Computed values

Hf<sub>3</sub>N<sub>3</sub>SeCl (R3m) was studied in DFT-HSE06, where its calculated band gap equals 1.68 eV.

Within DFT-r2SCAN, Mn<sub>4</sub>FeBe<sub>7</sub> (P-3m1) is found to have a density of 4.77 g/cm³, an energy above competing phases of 68 meV/atom, a cohesive energy of 3.82 eV/atom and a states at Fermi level of 0.13 per eV per atom.

MnV2O6 (I4/mmm) was studied in PBE+U, where its density equals 1.58 g/cm³.

potassium plumbite (K<sub>2</sub>PbO<sub>2</sub>) (Cm) was studied in DFT-r2SCAN, where its density equals 4.66 g/cm³, its energy above competing phases equals 57 meV/atom and its cohesive energy equals 3.39 eV/atom.

Within DFT-r2SCAN, CaCo<sub>3</sub>B<sub>2</sub> (P6/mmm) is found to have a net moment of 0.00 μB per atom.

Within DFT-r2SCAN, Mn<sub>3</sub>P<sub>4</sub> (C2/m) is found to have a largest atomic moment of 2.43 μB, a magnetisation of 0.00 T, a size of the spin polarisation at Fermi level of 0.0 % and a lead of parallel spins over the best other order of -45 meV per magnetic atom.

Within DFT-r2SCAN, KSrNbO<sub>4</sub> (P-1) is found to have an energy of formation of -2.88 eV per atom.

Within r2SCAN+rVV10, LiVO<sub>2</sub>F<sub>2</sub> (I4<sub>1</sub>md) is found to have a density of 3.41 g/cm³, an energy above competing phases of 68 meV/atom and a cohesive energy of 5.14 eV/atom.